Simulation summary

[PBEsol] LiBaScP2 [I-4m2, #119]: formation energy per atom = -1.13 eV per atom
[SCAN] cotunnite-type magnesium hydride (remark: doubtful: it includes the strain energy of another functional's geometry): formation energy per atom = -0.19 eV per atom; vs lab value: MgH2 (rutile type, P42/mnm): formation enthalpy -74.5 kJ/mol (298 K)
[WC] barium telluride [P63/mmc, #194] (remark: doubtful: it includes the strain energy of another functional's geometry): formation energy per atom = -1.71 eV per atom; vs lab value: BaTe (NaCl type (B1), Fm-3m): formation enthalpy -266 kJ/mol (298 K)
[r2SCAN] FeIr3 [P2/m, #10]: formation energy per atom = -0.09 eV per atom
[LDA] wurtzite GaSb [P63mc]: formation energy per atom = -0.13 eV per atom; vs lab value: GaSb (F-43m): formation enthalpy -41.8 kJ/mol (298 K)
[RPA@r²SCAN] YPd [Cmcm]: formation energy per atom = -0.91 eV per atom; vs lab value: YPd (phase not stated): formation enthalpy -190 kJ/mol (298 K, high temperature calorimetry)
[r2SCAN] AlInB2PAs3 [Cm, #8]: formation energy per atom = -0.05 eV per atom
[AM05] BaRhCl6 [R-3m, #166] (remark: doubtful: it includes the strain energy of another functional's geometry): formation energy per atom = -1.17 eV per atom
[PET-OMAD-S (machine-learned potential)] KInS [Pnma, #62]: formation energy per atom = -0.58 eV per atom
[PBEsol] V2Ru [P4/mmm, #123]: formation energy per atom = -0.27 eV per atom
[PBEsol+D3] CaF2 [Fm-3m], started as Immm: formation energy per atom = -4.30 eV per atom; vs lab value: formation enthalpy -290.2 kcal/mol (291 K, precipitated)
[r²SCAN+D3(BJ)+SOC] ordered ZnS0.75Te0.25 [Amm2, #38]: formation energy per atom = -0.84 eV per atom
[r2SCAN] TiNbAlC [P-3m1, #164]: formation energy per atom = -0.73 eV per atom
[MACE-MPA-0 (machine-learned potential)] Cs2TaSI5 [I4mm, #107]: formation energy per atom = -1.16 eV per atom
[WC] Pd2PtIn3 [P-3m1]: formation energy per atom = -0.47 eV per atom
[r2SCAN] K4Pb2Bi3Sb [Cm, #8]: formation energy per atom = -0.32 eV per atom
[LDA] yttrium oxyiodide [R-3m, #166]: formation energy per atom = -3.33 eV per atom
[LDA] KTlCu2Cl4 [I222, #23]: formation energy per atom = -1.05 eV per atom
[r²SCAN+D4] BaSrBiBr [R-3m, #166]: formation energy per atom = -1.73 eV per atom
[LDA] ZrNbN2 [Pmmn, #59]: formation energy per atom = -1.82 eV per atom
[r2SCAN] AgC2SeSO6F6 [P1] (remark: doubtful: it includes the strain energy of another functional's geometry): formation energy per atom = -1.18 eV per atom
[PET-OMat-S (machine-learned potential)] YPdRhGe2 [I-4m2, #119]: formation energy per atom = -0.82 eV per atom
[PBEsol] Cd2HgSeTe2 [Cm, #8]: formation energy per atom = -0.35 eV per atom
[PBEsol+D3(BJ)] Cd2PbSTe2 [P3m1]: formation energy per atom = -0.25 eV per atom